crystal & system & functional & remark & result \\
\hline
Mn(MeCp)(CO)3 adsorbed on hydroxylated α-Al2O3(0001), with 15.3 bridging OH per nm² & coverage 0.73 per nm², intact & r2SCAN+rVV10 & not checked against measurements & E$_{slab}$+ads − E$_{slab}$ − E$_{ads}$,free -0.85 eV \\
MoOCl$_{3}$(ads) on B-precovered Mo(110) with an B areal density of 23.2 × 10^14 cm⁻² & in-plane cell area 1.12 nm² & r2SCAN+rVV10//rev-vdW-DF2 & the same calculation in rev-vdW-DF2 missed its lab check on clean surfaces & chemisorption or physisorption energy (negative if bound) -3.49 eV \\